First-principles data

| Crystal | Symmetry | Case | Functional | Remark | Result |
|---|---|---|---|---|---|
| SrAu₂Al₂ | P4/nmm | cell and coordinates from the r²SCAN meta-GGA | r2SCAN meta-GGA | - | a-axis ρ₀λ figure of merit in the constant-mean-free-path approximation 10.9 ×10⁻¹⁶ Ω m²; ρ₀λ product along c (constant mean free path approximation) 32.9 ×10⁻¹⁶ Ω m²; ρ_0λ from the directionally averaged conductivity in the constant-mean-free-path approximation 14.0 ×10⁻¹⁶ Ω m² |
| Ru(0001) slab with a (2×2) O_hcp adlayer at ¼ ML and 15.9 added Cl adatoms per nm² | - | lateral cell area of 1.01 nm² | r2SCAN+rVV10 | a rebuilt layer, which a real surface needn't reach | mean net atomic charge (Bader) of added Cl with 2 Ru neighbors -0.39 e; mean Cl-Ru bond length for added Cl bonded to 2 Ru 2.371 Å |
| gaseous Hf(NMe2)3(NEtMe) | - | name: tris(dimethylamido)(ethylmethylamido)hafnium | ωB97X-D3(BJ) | - | ZPE 9.680 eV |
| CHC(ads) on Mo(111) | - | simulation cell of 1.2 nm² in the surface plane | rev-vdW-DF2 | - | E_f per adsorbate at 0.8 nm⁻² (average, referenced to CH₄(g) and H₂(g)) 1.26 eV; E_f per adsorbate at 2.5 nm⁻² (average, referenced to CH₄(g) and H₂(g)) 1.09 eV; E_f per adsorbate at 5.0 nm⁻² (average, referenced to CH₄(g) and H₂(g)) 1.18 eV; E_f per adsorbate at 5.8 nm⁻² (average, referenced to CH₄(g) and H₂(g)) 1.18 eV; E_f per adsorbate at 6.7 nm⁻² (average, referenced to CH₄(g) and H₂(g)) 1.47 eV; E_f per adsorbate at 7.5 nm⁻² (average, referenced to CH₄(g) and H₂(g)) 1.71 eV |